Simulation summary

We ran r²SCAN+rVV10 on rescaled rev-vdW-DF2 geometries on oxygen incorporated at one Si lattice site 4.2 Å beneath the TaSi$_2$(10$\bar{1}$2) surface (Si-terminated) (oxygen relaxes away from the ideal site) (remark: the same calculation in rev-vdW-DF2 missed its lab check on pure metals) and found that its ΔE for host + H$_2$O(g) → host with O replacing one Si + H$_2$(g) + Si(s) is 2.70 eV.
When an O atom (bonded to 2 In and 2 Zn at 2.08 to 2.13 Å) in amorphous oxide with a metal composition of In:Ga:Zn = 3:1:1 (melt-quench model no. 4, without defects) is calculated with r²SCAN with semicore states (remark: such values missed their lab check; a learned potential made the glass), the ¹⁷O quadrupolar coupling constant C_Q is 4.25 MHz.
We ran ωB97M-V/C-PCM//B3LYP-D4 on Si–H bond oxidation by peracetic acid (PAA) in water for the Si(GeH$_3$)(SiH$_3$)$_2$-H cluster model of SiGe (one-step oxidation pathway at c$_{etchant}$ = 1 M, model with 3 additional explicit H₂O) (remark: this method missed its lab check) and found that its free energy of the pre-reaction complex with respect to the isolated reactants at 25 °C is 38.2 kJ/mol and its product-complex free energy at 25 °C, referenced to the free reactants is -375.2 kJ/mol.
When the reaction O-H* + Ir(MeCp)(chd) → O-Ir(chd)* + MeCpH (first ligand exchange; chd = 1,3-cyclohexadiene) on alpha-cristobalite SiO$_2$ (101) surface, single silanol coverage 4.9 /nm² (surface supercell of 1.63 nm²) is calculated with transition-state theory on rev-vdW-DF2//r²SCAN+rVV10 (remark: r2SCAN+rVV10 missed its lab check on barriers; the products lie above the transition state), the log10(k/s⁻¹) from the adsorbed state at 100 °C is -5.7, the log10(k/s⁻¹) from the adsorbed state at 200 °C is -1.9, the log10(k/s⁻¹) from the adsorbed state at 300 °C is 0.5 and the log10(k/s⁻¹) from the adsorbed state at 400 °C is 2.3.
When S-doped Al(111) (one substitutional dopant, site 2.4 Å below the surface) (sulfur relaxes away from the ideal site) is calculated with r²SCAN+rVV10 on rescaled rev-vdW-DF2 geometries (remark: the same calculation in rev-vdW-DF2 missed its lab check on pure metals), the ΔE for host + H$_2$S(g) → host with S replacing one Al + H$_2$(g) + Al(s) is 0.48 eV and the segregation energy relative to the equivalent site 4.7 Å below the surface (negative if this site is favored) is -0.24 eV.
We ran r2SCAN on an O atom (bonded to 1 In and 3 Zn; 3.34 Å from the defect) at interstitial H (charge +1; as a hydroxyl; nearest metals In at 2.6 Å, In at 2.7 Å, In at 2.8 Å, Ga at 2.8 Å and In at 2.9 Å) in amorphous oxide with a metal composition of In:Ga:Zn = 3:1:2 (remark: such values missed their lab check; a learned potential made the glass; the sign means little, as η is near 1) and found that its ¹⁷O quadrupolar coupling constant C_Q is 1.95 MHz and its quadrupolar asymmetry parameter η$_Q$ is 0.93.
We ran PBEsol on Zn migration by the vacancy mechanism in hcp Co (P63/mmc) (path: the lowest for long-range travel within one plane, on Co's site, paired with a vacancy of Co) (remark: a rival form or path lies close; the same calculation in RPBE missed its lab check) and found that its pressure derivative of the migration barrier, dE_m/dP is 1.3 Å³, its dE_m/dε for in-plane biaxial strain, (001) plane (ε > 0 in tension) is -54 meV/%, its min. dE_m/dε over orientations (uniaxial stress ∥ [100], tensile ε > 0) is -46 meV/% and its maximum strain derivative of the migration barrier over orientations, uniaxial stress along [100] (tensile strain positive) is 38 meV/%.
We ran HSE06 on r²SCAN geometries on a Zn atom (bonded to 4 O at 1.89 to 2.10 Å) in low-density a-InGaZnO$_4$ model with ρ = 5.53 g·cm⁻³ (melt-quench model no. 8, without defects) (remark: such values missed their lab check; a learned potential made the glass) and found that its zinc-67 quadrupolar coupling C_Q is 20.1 MHz.
We ran transition-state theory on ωB97M(2)//PBE0-D3(BJ) with Lindemann falloff on the gas-phase reaction Zr(N(CH3)2)4 → ZrH(N(CH3)2)3 + CH3NCH2 (remark: the same calculation in ωB97M-V missed its lab check on main-group rates; the saddle lies below the separated products) and found that its log10 of the rate coefficient in s⁻¹ at 300 °C with N$_2$ as bath gas at 100 Pa is -3.1.
We ran DLPNO-CCSD(T)/CBS//B3LYP-D4 plus ωB97M-V/SMD solvation on the aqueous cleavage of the Si-O bond of Si(CH3)(OH)2-OH (a cluster model of a low-k organosilicate) by HF2⁻ (3 further explicit waters, etchant at 1 mol/L, an alternative to the lowest path found, associative path) (remark: this method missed its lab check) and found that its Gibbs free energy barrier at 25 °C (largest rise from the reactants or any preceding minimum) is 67.9 kJ/mol.
When CH$_3$O* → CH$_3$* + O* on Mo(321) is calculated with rev-vdW-DF2 (remark: not checked against measurements), the reaction energy with each species adsorbed separately is -1.35 eV.
When an O atom (neighbours Zn at 1.88 Å (which has 4 O), In at 2.15 Å (5 O), In at 2.19 Å (5 O)) in amorphous oxide with a metal composition of In:Ga:Zn = 2:1:1 (defect-free quenched configuration #4, spectral broadening 1 eV, measured ZnO peak used as the energy calibration standard) is calculated with r²SCAN with half a core hole (remark: not checked against measurements; a learned potential made the glass), the O K-edge absorption cross section at the 1st of 3 peaks is 1.19 Mb, the O K-edge absorption cross section at the 2nd of 3 peaks is 0.76 Mb and the oxygen K-edge X-ray absorption cross section at peak 3 of 3 is 0.63 Mb.
When an O atom (bonded to 2 Si at 1.60 to 1.61 Å with an angle of 152°; 5.2 Å into the amorphous SiO2 from the interface at the N face (000-1) of GaN) in a stack of SiO$_2$ on polar-face GaN is calculated with PBEsol ΔSCF on HSE06 geometries (remark: atoms' shifts narrowly missed their lab check; one small model of the interface), the O 1s binding energy shift relative to the average inside the amorphous SiO$_2$ is -0.06 eV, the O 1s XPS shift (initial-state part, referenced to the average peak position inside the amorphous SiO$_2$ film) is -0.16 eV and the final-state contribution to the O 1s core-level shift relative to the mean line inside the amorphous SiO$_2$ is 0.10 eV.
When a Si atom (bonded to 1 F at 1.59 Å and 3 C at 1.86 to 1.87 Å; bonded to the added F; 0.8 Å into the 4H-SiC from the interface at the Si face (0001) of 4H-SiC) at a Si dangling bond (backed by three C) with added F (charge 0; 0.1 Å into the 4H-SiC from the interface at the Si face (0001) of 4H-SiC) in a stack of SiO$_2$ on 4H-SiC(0001) and (000-1) (model 2) is calculated with r²SCAN ΔSCF on HSE06 geometries (remark: atoms' shifts narrowly missed their lab check; one small model of the interface; the frozen core made Si's shifts 12% too large in test molecules), the ΔBE (Si 2p, same atom, with defect minus without) is 0.96 eV.
We ran r²SCAN+rVV10//rev-vdW-DF2 on SiH3Cl adsorbed on Si-terminated MnP-type RhSi(011) (axes b < a < c) (remark: the same calculation in rev-vdW-DF2 missed its lab check on binding energies; some starts fell apart, so it may be short-lived) and found that its ΔG$_{ads}$ (harmonic approximation, 200 °C, 10 Pa) is 0.46 eV, its ΔG$_{ads}$ (harmonic approximation, 300 °C, 10 Pa) is 0.70 eV and its ΔG$_{ads}$ (harmonic approximation, 400 °C, 10 Pa) is 0.93 eV.
We ran B2GP-PLYP-D3(BJ)//ωB97X-D3(BJ) on the gas-phase ion-pair formation e⁻ + EtCHO → C2H5⁺ + HCO⁻ + e⁻ (parent molecule: propanal) (remark: not checked against measurements) and found that its thermodynamic threshold (T = 0 K) is 11.32 eV.
We ran HSE06-D3(BJ)//r²SCAN+rVV10 on the etch step *Zr + *OH + HBr(g) → *Zr-Br + H2O(g) (HBr turning OH into H2O) on hydroxylated m-ZrO$_2$($\bar{1}$11) (4.5 bridging OH nm⁻²) (cell area 1.33 nm²) (remark: not checked against measurements) and found that its reaction energy ΔE = E(separated products) − E(separated reactants) is -0.97 eV.
We ran optB88-vdW on rev-vdW-DF2 geometries on an ordered monolayer of the thiol C12H10S (R-SH → RS* + ½ H2, R = biphenyl-4-yl) on pristine Ag(111) (areal density 3.47 nm⁻², 1-molecule supercell) (remark: not checked against measurements; noisy by about 0.05 eV) and found that its work function Φ of the uncoated substrate is 4.77 eV.
When an adatom of Ni on free-standing monolayer 2H-MoTe2 is calculated with r²SCAN+rVV10+SOC (remark: the same atoms are lower as another defect; such values missed their lab check), the transition level ε(0/1+) measured from the VBM is -0.32 eV, the donor ionization energy (0/1+) is 1.36 eV and the position of the +1/0 defect transition level relative to E$_{vac}$ is -5.27 eV.
We ran ωB97M-V//ωB97X-D3(BJ) on the gas-phase dissociative ionization e⁻ + ZrCl4(thf) → ZrCl4 + THF⁺ + 2 e⁻ (thf: tetrahydrofuran) (remark: not checked against measurements) and found that its thermodynamic threshold (T = 0 K) is 10.20 eV.
When Zn$_{\mathrm{i}}$ in diamond-cubic germanium (Δμ$_i$ = 0 for all elements, relative to the elemental phases) is calculated with r²SCAN with HSE06 band edges (remark: an unsure finite-size correction; a lower state may be missing; not checked against measurements), the defect formation energy E^f for a mid-gap Fermi level is 2.65 eV and the most stable charge state with the Fermi level at midgap is 0.00 e.
We ran PBEsol on HSE06 geometries on the model's 32 Ga atoms bonded to four As in the GaAs in a stack of HfO$_2$/GaAs(001) stack (Ga-terminated substrate) (remark: atoms' shifts narrowly missed their lab check; one small model of the interface) and found that its mean initial-state ΔBE(Ga 2p) relative to the GaAs interior average is 0.00 eV, its min. initial-state Ga 2p CLS (vs. GaAs interior average) is -0.10 eV and its highest initial-state Ga 2p binding-energy shift ΔE$_B$, measured from the mean peak position inside the GaAs is 0.14 eV.
When β-molybdenum monoboride (Cmcm) (r²SCAN meta-GGA geometry, axes labelled b, a, c from longest to shortest) is calculated with PBEsol + Boltzmann transport with a constant mean free path (remark: the same calculation in r2SCAN missed its lab check), the n$_H$(295 K) from the magnitude of the mean Hall coefficient is 6.51 ×10²² cm⁻³ and the Hall mobility μ$_H$ at 295 K per nanometer of mean free path is 1.34 cm²/Vs.
We ran optB88-vdW//r²SCAN+rVV10 on the reaction HfCl4 → HfCl3* + Cl* on bare Ru(0001) surface (supercell area of 1.01 nm²) (remark: r2SCAN+rVV10 missed its lab check on barriers; the saddle may be that of another motion) and found that its E$_a$ from the adsorbed state is 0.13 eV and its apparent barrier (transition state vs. separated reactants) is -2.24 eV.
When the recoil ejection of Cl from the surface of Cl/Cu(110) at a coverage of 8.4 atoms/nm² (single trajectory, topmost Cl bonded to 2 Cu atoms of the slab and given 4.011 eV of kinetic energy along the outward normal, 0.72 nm² supercell, T = 0 K) is calculated with r²SCAN molecular dynamics, the spin moment inside the atomic spheres of the chlorine at 13.13 fs is 0.00 μB, the spin moment inside the atomic spheres of the chlorine at 24.88 fs is 0.00 μB, the spin moment inside the atomic spheres of the chlorine at 42.28 fs is 0.00 μB and the spin moment inside the atomic spheres of the chlorine at 64.49 fs is 0.00 μB.
When InP (F-43m) with Se on 3.12% of the P sites (6.1×10²⁰ cm⁻³) (periodic array of neutral dopants, at the undoped r2SCAN+rVV10 lattice, no spin-orbit coupling) is calculated with HSE06 on r²SCAN geometries (remark: not checked against measurements), the dopant scattering strength for electrons 0.90 eV from the band edge at scattering vector 0.93 Å⁻¹, as rms matrix element times cell volume is 59 eV Å³.
We ran r²SCAN+SOC on Ca$_2$MgPt$_2$ (Immm) (remark: not checked against measurements) and found that its ħ²ω_p² (Drude, E ∥ a) is 26.1 eV², its b-axis Drude plasma energy squared is 21.8 eV² and its cc component of the squared intraband plasma frequency, (ħω_p,cc)² is 16.1 eV².
We ran r²SCAN-D4//ωB97X-D3(BJ) on gaseous ZrCl2(NH2)⁻ (singlet, anion of: amidodichlorozirconium) and found that its singlet–triplet splitting ΔE$_{ST}$ (triplet minus singlet, no ZPE) is 0.18 eV.
We ran PBEsol on HfO$_2$, tetragonal, S.G. P42/nmc, 6.25% of cation sites occupied by Si (in-plane cell vectors of the polar phase's (001) plane scaled by -1% biaxial strain, own orientation of lowest energy, one special quasi-random Hf$_{30}$Si$_2$O$_{64}$ cell) (remark: not checked against measurements; the tetragonal cell is distorted, and is tetragonal only on average) and found that its calculated energy band gap (counting any defect levels) is 4.4 eV.
When the gas-phase oxidative addition Ru(CO)4 + H2 → RuH2(CO)4 is calculated with PW6B95-D3(BJ)//ωB97X-D3(BJ) (remark: the same calculation in ωB97M-V missed its lab check on transition metals' reaction enthalpies), the Δ$_r$H(298 K) is -93.6 kJ/mol.
We ran ωB97M-V/SMD//B3LYP-D4 on intermediate IM2 in the Ge-Si bond-breaking reaction of OH⁻(aq) with the SiGe model cluster Ge(SiH$_3$)(OH)$_2$-SiH$_3$ (3 further explicit waters, etchant at 1 mol/L, associative path; at this point: with the bond broken and a new group on the center) and found that its IAO partial charge of the central Ge is 1.31 e and its partial charge on the leaving silicon from intrinsic atomic orbital analysis is -0.28 e.
We ran r2SCAN on Pca2₁ Hf$_{0.5}$Zr$_{0.5}$O$_2$:N (3.12% anion-site substitution, 1.56% of O sites vacant for charge compensation) (stress-free, one Hf$_{16}$Zr$_{16}$O$_{61}$N$_2$ SQS, monodomain, 1 = long axis, 3 = polarization direction with fluorite as the nonpolar reference) (remark: not checked against measurements) and found that its piezoelectric coefficient d$_{33}$ is -1.0 pm/V, its piezoelectric coefficient d$_{31}$ is -3.0 pm/V, its piezoelectric coefficient d$_{32}$ is -2.2 pm/V, its piezoelectric coefficient d$_{15}$ is -2.7 pm/V, its piezoelectric coefficient d$_{24}$ is 7.6 pm/V and its film piezoelectric modulus d33,f under substrate clamping, along c is -2.52 pm/V.